Task: estimate the r²SCAN+rVV10 result for neutral V<sub>Mg</sub> (site 3 of 3) in Mg<sub>5</sub>HfAu<sub>6</sub> in P-1, No. 2 (24-atom cell, from the pure elements) (remark: doubtful: it includes the strain energy of another functional's geometry).
Answer: formation enthalpy 1.94 eV

Q: What does r²SCAN+SOC give for neutral V<sub>P</sub> (site 2 of 4) in ordered In<sub>0.4</sub>Ga<sub>0.6</sub>P<sub>0.8</sub>As<sub>0.2</sub> in Imm2, No. 44 (30-atom cell, from the pure elements) (remark: doubtful: it includes the strain energy of another functional's geometry)?
A: The formation enthalpy is 2.59 eV.

Task: estimate the r²SCAN+D3(BJ) result for a neutral Te-on-W antisite (next to 5 S and 1 Te) in W2S3Te in P2/m (24-atom cell, from the pure elements).
Answer: formation enthalpy 5.80 eV

Q: What does AM05 give for neutral As<sub>Al</sub> (site 2 of 2) in Ga<sub>3</sub>Al<sub>4</sub>As<sub>7</sub> in R3, No. 146 (28-atom cell, from the pure elements) (remark: doubtful: it includes the strain energy of another functional's geometry)?
A: The formation enthalpy is 2.17 eV.

Task: estimate the GGA-PBEsol result for neutral V<sub>O</sub> (site 2 of 5) in Fe<sub>2</sub>B<sub>2</sub>O<sub>5</sub> (iron pyroborate) in P-1, No. 2 (36-atom cell, from the pure elements).
Answer: formation enthalpy 5.23 eV

Task: estimate the GGA-PBEsol result for a neutral Ge vacancy in Sn3GeSi2 in I-4m2 (30-atom cell, from the pure elements).
Answer: formation enthalpy 1.68 eV

Task: estimate the r²SCAN result for neutral V<sub>Ga</sub> (site 2 of 2) in ordered Ga<sub>0.75</sub>Al<sub>0.25</sub>As<sub>0.5</sub>Sb<sub>0.5</sub> in C2, No. 5 (32-atom cell, from the pure elements).
Answer: formation enthalpy 2.91 eV

Q: What does HSE give for neutral V<sub>Al</sub> (site 2 of 4) in AgAl<sub>7</sub> in R-3m, No. 166 (32-atom cell, Ag-rich) (remark: doubtful: it includes the strain energy of another functional's geometry)?
A: The formation enthalpy is 0.81 eV.

Q: What does MACE-MPA-0 (machine-learned potential) give for neutral V<sub>Ba</sub> (next to 1 Ag and 2 Au) in Ba<sub>8</sub>Au<sub>5</sub>Ag in I-4, No. 82 (28-atom cell, from the pure elements)?
A: The formation enthalpy is 1.01 eV.

Task: estimate the r²SCAN result for a neutral Cu interstitial in Cd3HgZn2Te6 in P3m1 (36-atom cell, from the pure elements) (remark: doubtful: it includes the strain energy of another functional's geometry).
Answer: formation enthalpy 2.09 eV

Q: What does r²SCAN give for neutral V<sub>N</sub> (site 1 of 2) in In<sub>8</sub>N<sub>3</sub>As<sub>5</sub> in I-4m2, No. 119 (32-atom cell, from the pure elements)?
A: The formation enthalpy is 0.49 eV.

Task: estimate the GGA-PBEsol result for neutral V<sub>Nb</sub> (site 3 of 5) in ordered Ta<sub>0.125</sub>Nb<sub>0.875</sub>As<sub>0.125</sub>P<sub>0.875</sub> in P2, No. 3 (32-atom cell, from the pure elements).
Answer: formation enthalpy 4.56 eV

Q: What does vdW-DF-cx give for neutral Ti<sub>Te</sub> in ordered Hf<sub>0.75</sub>Ti<sub>0.25</sub>Se<sub>1.5</sub>Te<sub>0.5</sub> in P2/m, No. 10 (24-atom cell, from the pure elements) (remark: doubtful: it includes the strain energy of another functional's geometry)?
A: The formation enthalpy is 2.93 eV.

Q: What does HSE give for neutral Sn<sub>i</sub> in Pd<sub>3</sub>NiSn<sub>6</sub> in P2<sub>1</sub>/c, No. 14 (40-atom cell, from the pure elements) (remark: doubtful: it includes the strain energy of another functional's geometry)?
A: The formation enthalpy is 0.73 eV.

Task: estimate the r²SCAN result for neutral V<sub>Zr</sub> (next to 4 S and 2 Se) in a sheet of Zr<sub>3</sub>S<sub>2</sub>Se<sub>4</sub> (27-atom cell, from the pure elements).
Answer: formation enthalpy 7.27 eV

Task: estimate the r²SCAN result for neutral v<sub>V</sub> (12-fold site) in Ti<sub>5</sub>V<sub>8</sub> in R-3m, No. 166 (52-atom cell, Ti-rich).
Answer: formation enthalpy 0.35 eV